Simulation summary

Crystal & Space group & Method & Result \\
\hline
cubic MnHfF$_{6}$ & Fm$\bar{3}$m, cubic & r2SCAN+U shifted to the HSE06 gap & refractive index at long wavelengths 1.42; electronic permittivity 2.02; refractive index at 589 nm 1.43; Abbe number 74; onset of direct absorption at 1 per μm 6.59 eV; computed onset above band gap 0.40 eV \\
tetragonal FrRb$_{2}$Ga$_{9}$ & I$\bar{4}$m2, tetragonal & r2SCAN shifted to the HSE06 gap & refractive index at long wavelengths 5.06; electronic permittivity 25.6; refractive index at 589 nm 4.65; birefringence at long wavelengths 0.427; birefringence at 589 nm 1.315; onset of direct absorption at 1 per μm 0.74 eV \\
Fe2TcCl8 & C2/m & r2SCAN+U+rVV10 shifted to the HSE06 gap & refractive index at long wavelengths 2.11; electronic permittivity 4.44; refractive index at 589 nm 2.01; birefringence at long wavelengths 0.291; birefringence at 589 nm 0.821; onset of direct absorption at 1 per μm 1.69 eV \\
orthorhombic Ra$_{2}$PbF$_{6}$ & Immm, orthorhombic & r2SCAN shifted to the HSE06 gap + spin-orbit coupling & refractive index at long wavelengths 1.63; electronic permittivity 2.65; refractive index at 589 nm 1.65; birefringence at long wavelengths 0.002; birefringence at 589 nm 0.002; Abbe number 49 \\
SrAlSb2 & C2/c & r2SCAN+rVV10 shifted to the HSE06 gap & refractive index at long wavelengths 3.43; electronic permittivity 11.8; refractive index at 589 nm 4.15; birefringence at long wavelengths 0.597; birefringence at 589 nm 0.848; onset of direct absorption at 1 per μm 1.05 eV \\
C11H15NO2 & P21 & r2SCAN+rVV10 shifted to the HSE06 gap & refractive index at long wavelengths 1.72; electronic permittivity 2.95; refractive index at 589 nm 1.75; birefringence at long wavelengths 0.169; birefringence at 589 nm 0.198; Abbe number 25 \\
tetragonal YIn(AsO$_{4}$)$_{2}$ & I$\bar{4}$m2, tetragonal & r2SCAN shifted to the HSE06 gap & refractive index at long wavelengths 1.83; electronic permittivity 3.37; refractive index at 589 nm 1.86; birefringence at long wavelengths 0.101; birefringence at 589 nm 0.105; Abbe number 45 \\
monoclinic Cs$_{2}$TlYBr$_{6}$ & P2$_{1}$/c, monoclinic & r2SCAN+rVV10 shifted to the HSE06 gap & refractive index at long wavelengths 1.82; electronic permittivity 3.32; refractive index at 589 nm 1.87; birefringence at long wavelengths 0.018; birefringence at 589 nm 0.020; Abbe number 24 \\